Simulation summary

| compound | symmetry | case | method | remark | result |
|---|---|---|---|---|---|
| B2 RuGa | - | monocrystalline with (111) top facet, current flow along [10-1], zero surface specularity | r²SCAN + a Boltzmann size-effect model | not checked against measurements; its bulk resistivity comes from a calculation that missed its lab check | 295 K resistivity of a square nanowire, 5 nm × 5 nm cross-section 22.1 μΩ·cm; 295 K resistivity of a square nanowire, 10 nm × 10 nm cross-section 16.0 μΩ·cm; 295 K resistivity of a square nanowire, 20 nm × 20 nm cross-section 13.0 μΩ·cm |
| 3C-SiC | - | defect pair of boron at the silicon position and a hydrogen interstitial, lowest formation energy configuration for each q | r2SCAN meta-GGA | not checked against measurements | relaxation volume of the defect with charge 0 -1.4 Å³; biaxial strain coefficient of the formation energy, (001) plane, tensile strain positive, charge state q = 0 26 meV/%; lowest slope of formation energy vs. tensile strain among defect orientations, uniaxial stress along [110], charge 0 -44 meV/%; maximum ∂E_form/∂ε over orientations, uniaxial tension along [110] with lateral relaxation, charge state 0 72 meV/% |
| a-SiO2 (4.1 OH/nm²) | - | reaction O-H* + HfCpCl3 → O-HfCl3* + CpH (HfCpCl3 = trichloro(cyclopentadienyl)hafnium) at a full inhibitor layer of (dimethylamino)trimethylsilane (bound by SiMe3(NMe2) + H* → SiC3H9* + C2H7N; 2.8 per nm²), less one molecule per cell,, 1.45 nm² supercell, gas pressure 10 Pa | transition-state theory on rev-vdW-DF2//r²SCAN+rVV10 | not checked against measurements; one patch of a glass that a learned potential made; the slab has a lower form; with estimated vibrations | log10 of the site-normalized net reaction rate in s⁻¹ at 150 °C, with competing channels neglected -12.1; log10 of the site-normalized net reaction rate in s⁻¹ at 250 °C, with competing channels neglected -10.3; log10 of the site-normalized net reaction rate in s⁻¹ at 350 °C, with competing channels neglected -9.0 |
| gas-phase dissociation SnMe3(NHtBu) → SnMe3 + NHtBu | - | - | B2GP-PLYP-D3(BJ)//ωB97X-D3(BJ) | not checked against measurements | ΔE_diss(0 K) 3.09 eV |
| Y2CH2 | P-3m1, #164 | relaxed using the r2SCAN functional | HSE06 hybrid DFT | its Fermi surface is small, so slight doping could change this greatly | resistivity–mean free path product for transport along a, constant-λ approximation 351 ×10⁻¹⁶ Ω m²; product of bulk resistivity and electron mean free path for current along c, with constant mean free path 253 ×10⁻¹⁶ Ω m²; ρλ (constant λ, from direction-averaged σ) 311 ×10⁻¹⁶ Ω m² |
| reaction ring-C6* → chain-C6* on Al/Ni-terminated NiAl(110) | - | chain-C6: a chain of bare carbon atoms, ring-C6: a ring of bare carbon atoms | RPBE//rev-vdW-DF2 | - | forward activation barrier from the adsorbed reactant 0.56 eV |
| Rh(CO)2 dissociation into Rh(CO) and CO on the Si-terminated (011) surface of MnP-type RhSi (lattice axes b < a < c) | - | - | rev-vdW-DF2 | - | Rh-C bond length in the transition state (breaking bond) 2.52 Å; transition-state imaginary-mode wavenumber with immobile slab atoms, sign dropped 91 1/cm; Bader charge on the adsorbate in the transition state (net) -0.60 e; change in forward activation energy on including zero-point energy -0.02 eV |
| m-HfO2 | - | defect pair of a hydrogen interstitial and a nitrogen interstitial, charge +1, spin 1/2, about C1 symmetry, nucleus: Hf with 7 O at 2.05 to 2.33 Å and 1 N at 2.18 Å, 2.18 Å from the atom with the most spin | r²SCAN on HSE06 geometries | this charge is never the stable one | atomic spin population (Voronoi partitioning) -0.006 electrons |
| non-crystalline Al2O3 with an areal fluorine density of 7.2 atoms nm⁻² | - | reaction F* + HfCl4 → Cl* + HfFCl3, slab cell with a surface area of 1.11 nm² | r²SCAN+rVV10 | one patch of a glass that a learned potential made; other bonds change too; the saddle may be that of another motion; the slab has a lower form | dTS(Hf–F) of the bond formed in the reaction 1.93 Å; dTS(Cl–Al) of the bond formed in the reaction 2.15 Å; dTS(Hf–Cl) of the bond cleaved in the reaction 2.86 Å; dTS(F–Al) of the bond cleaved in the reaction 2.90 Å; TS imaginary frequency (lower bound) 14 1/cm |
| amorphous InGaZnO4 (quenching rate = 3 K/ps) with one O atom replaced by Cl | - | charge +1, as a chloride ion, with Cl bonded to Zn at 2.31 Å, In at 2.51 Å, Ga at 2.62 Å, In at 2.69 Å | r2SCAN meta-GGA | a learned potential made the glass | highest harmonic frequency from a partial Hessian of the defect atoms only 279 1/cm; Bader charge of that Cl -0.63 e |
| splitting of the germanium model compound GeH(GeH3)2-GeH3 at the Ge-Ge bond by the HF2⁻ anion in water | - | microsolvated by 3 additional H2O, c(etchant) = 1 mol/L, direct path without an adduct | r²SCAN-D4/SMD//B3LYP-D4 | this method missed its lab check; the change with temperature is unreliable; ωB97M-V's barriers for Ge and SiGe are far above those from measured etch rates | log10 of the pseudo-first-order Eyring rate constant per bond in s⁻¹ at 80 °C and 1 mol/L etchant -11.7 |
| homogeneous gas reaction in which SiBr4 and Si2H6 swap ligands to yield SiHBr3 and SiH3SiH2Br | - | - | transition-state theory with Eckart tunneling on CCSD(T)//ωB97X-D3(BJ) | not checked against measurements; its basis overbinds saddles with such heavy atoms, so the barrier is probably too low | log10 of the high-pressure-limit rate constant (cm³ molecule⁻¹ s⁻¹) at 100 °C -39.3; log10 of the high-pressure-limit rate constant (cm³ molecule⁻¹ s⁻¹) at 200 °C -34.0; log10 of the high-pressure-limit rate constant (cm³ molecule⁻¹ s⁻¹) at 300 °C -30.5; log10 of the high-pressure-limit rate constant (cm³ molecule⁻¹ s⁻¹) at 400 °C -28.1 |
| gas-phase reaction MoF4 + SiH4 → MoHF3 + SiH3F | - | - | ωB97M(2)//PBE0-D3(BJ) | not checked against measurements | molar enthalpy of reaction, Δ_rH_m, at 298 K -40.9 kJ/mol |
| reaction Cu(C2H5)* → Cu* + C2H5* on Al-terminated θ-CuAl2(001) | - | - | harmonic transition-state theory on r²SCAN+rVV10//rev-vdW-DF2 | the same calculation in rev-vdW-DF2 missed its lab check on barriers | 200 °C forward rate constant, log10(k/s⁻¹) 7.1; 300 °C forward rate constant, log10(k/s⁻¹) 8.0; 400 °C forward rate constant, log10(k/s⁻¹) 8.6 |
| H3PO4-assisted hydrolysis of the Si–O bond in the SiO2 cluster model Si(OH)F2-OSi(OH)3 in aqueous solution | - | 3 added explicit waters, c(etchant) = 1 mol/L, along the associative path | ωB97M-V/SMD//B3LYP-D4 | this method missed its lab check | free energy of the Si–O bond-breaking transition state TS4 relative to the isolated reactants at 25 °C 56.7 kJ/mol; G_rel of the product complex (25 °C, reference: infinitely separated reactants) 19.8 kJ/mol |
| thiophene adsorbed on Ru(0001), with a quarter layer of O in hcp hollows (2×2) | - | coverage 0.99 per nm², intact | r²SCAN+rVV10 | partly dissociated, with a bond stretched by over 18%; a bond of the surface opens | shortest adsorbate–surface C–Ru distance 2.16 Å; shortest adsorbate–surface S–Ru distance 2.34 Å; shortest adsorbate–surface C–O distance 1.32 Å; largest Δd(S-C) on adsorption 0.331 Å; largest change in carbon-carbon bond length on adsorption 0.142 Å; largest Δd(C-H) on adsorption 0.023 Å |
| amorphous TiO2 | - | reaction Ti-O + NH3 → Ti-NH2 + H-O of one molecule with one Ti-O bond, at one 1.78 Å bond picked for a low transition state, with the attacked Ti bonded to 5 O, and the leaving O to 2 Ti at an angle of 131° to the bond, before the molecule comes | r²SCAN+rVV10 | a learned potential made the glass | partial charge of the attacked titanium from Bader analysis 2.29 e; partial charge (Bader) on the leaving O -1.05 e |
| amorphous InGaO_x (In/Ga = 1/1) | - | O atom (bonded to 4 In; 2.67 Å from the defect) at an O vacancy (charge 0; the missing O was bonded to 3 In; nearest metals In at 1.8 Å, In at 2.0 Å, In at 2.0 Å, Ga at 3.2 Å and In at 3.6 Å) | r2SCAN meta-GGA | such values missed their lab check; a learned potential made the glass | ¹⁷O C_Q 2.24 MHz; quadrupole asymmetry parameter η 0.88 |
| Σ21 (541)[-111] symmetric tilt grain boundary in CsCl-type IrAl | - | - | LAK + Landauer transport | the same calculation in r2SCAN missed its lab check on pure metals' clean boundaries; may not be converged | ASR (area-specific resistance) 10.7 fΩ m²; ⟨R⟩, average electron reflection probability 75.1 %; area-normalised Landauer conductance, G/A 0.07030 ×10¹⁵ S/m² |
| Al self-diffusion along the coherent interface of Al(111) with Ti-terminated TiN(111) | - | matched at 1:1 surface cells, rotated by 0°, TiN strained by -5.6% and -5.6% | r2SCAN meta-GGA | this method missed its lab check; an idealized interface; may depend on the cell's width | Em of the Al self-interstitial along [-101] 0.07 eV; Em of the Al self-interstitial along [1-21] 0.07 eV |
| InSb | F-43m | interstitial Na at the intrinsic stacking fault on (111), charge +1 | HSE06 on r²SCAN geometries (VASP) | not checked against measurements; uncertain by about 0.005 eV from the potential step across the fault | minimum segregation energy over sites in the planar fault, for the side of the polar fault on which the defect has the lower energy, negative if bound to the fault -0.215 eV |
| gas-phase reaction CoCl2(CO) → CoCl2 + CO | - | - | a collision-limit estimate on PBE0-D3(BJ) | not checked against measurements; a ground state's spin is unsure | upper-limit estimate of log10(k∞ / s⁻¹) at T = 200 °C 10.9; upper-limit estimate of log10(k∞ / s⁻¹) at T = 300 °C 11.8; upper-limit estimate of log10(k∞ / s⁻¹) at T = 400 °C 12.4 |
| Ca2MgPt2 | Immm, #71 | - | PBEsol + Boltzmann transport | the same calculation in r2SCAN missed its lab check | phonon-limited electrical resistivity along a at 295 K 7.81 μΩ·cm; electron-phonon resistivity at 295 K along [010] 8.21 μΩ·cm; ρph along the c axis at 295 K 11.9 μΩ·cm; direction-averaged phonon-limited resistivity at 295 K 8.99 μΩ·cm |
| W | Im-3m, #229 | helium interstitial, ground-state configuration, He adjacent to 4 W | r2SCAN meta-GGA | - | minimum He-W distance 1.93 Å; distance from He to the nearest ideal W lattice site 1.77 Å |
| Ir | Fm-3m, #225 | cobalt substitutional | PBEsol + defect scattering theory | spin-orbit coupling would change it; the functionals differ widely | Δρ0/c in the dilute limit 1.24 μΩ cm per at.% |
| the gas-phase dissociative electron attachment e⁻ + Ga(CH2Ph)Cl2 → GaCl2 + CH2Ph⁻ | - | - | ωB97M-V//ωB97X-D3(BJ) | not checked against measurements | reaction threshold energy from thermochemistry at 0 K 1.79 eV |
| the gas-phase reaction SeHI → Se + HI | - | - | ωB97M(2)//PBE0-D3(BJ) | not checked against measurements; the products need a change of spin | Δ‡H at 298 K (one step) 221.0 kJ/mol |
| monoclinic HfO2(010) sandwiched between TiN(001) electrodes with an excess of 7.5 O atoms/nm² | - | added Al atom (bonded to 1 O at 1.85 Å and 5 N at 1.95 to 2.28 Å; in the electrode's outer plane) at Al on N's site (in the electrode's outer plane) in a stack | r2SCAN meta-GGA | one small model of the interface; includes a wider rearrangement of the stack; atoms move off their sites | Al Bader charge (ground state) 2.54 e |
| a stack of pseudomorphic Ge on Si(001) | - | interface 2 | r2SCAN meta-GGA | the same calculation in HSE06 missed its lab check | valence band offset (VBM of Ge less that of Si) 0.90 eV |
| Ta(CH3O)2(ads) → Ta(CH3O)(ads) + CH3O(ads) on TaSi2(10-12) with Si termination | - | - | rev-vdW-DF2 | this method missed its lab check | forward activation barrier from the adsorbed reactant 0.14 eV |
| gas-phase reaction GaCl2(NEt2) → GaCl(NEt2) + Cl | - | - | a collision-limit estimate on CCSD(T)//PBE0-D3(BJ) | not checked against measurements | upper-limit estimate of log10(k∞ / s⁻¹) at T = 200 °C -29.3; upper-limit estimate of log10(k∞ / s⁻¹) at T = 300 °C -21.1; upper-limit estimate of log10(k∞ / s⁻¹) at T = 400 °C -15.4 |
| a free-standing (100) film of 2 cation layers cut from body-centred tetragonal (P42/mnm) AlN | - | indexed on a 5.3 × 5.3 × 3.1 Å cell, bare | r²SCAN+rVV10 | not checked against measurements; the film left that phase as it relaxed, and what it became depends on the search | excess stress per surface in the direction of the 3.10 Å cell edge (positive values tensile) -6.05 N/m; excess stress per surface transverse to the 3.10 Å cell edge (positive values tensile) -6.98 N/m; unsigned excess shear stress τ per film face along the cell's 3.10 Å side 0.00 N/m |